HSE06 on r²SCAN geometries predicts that an O atom (bonded to 1 In, 2 Ga and 1 Zn; 3.98 Å from the defect) at an O vacancy (charge 0; the missing O was bonded to 2 In and 2 Zn; nearest metals In at 1.8 Å, In at 2.2 Å, Zn at 2.5 Å and Zn at 2.6 Å) in reduced-density amorphous InGaZnO4 (ρ = 5.24 g cm⁻³) (remark: such values missed their lab check; a learned potential made the glass) has a quadrupole coupling C_Q of ¹⁷O of -2.48 MHz.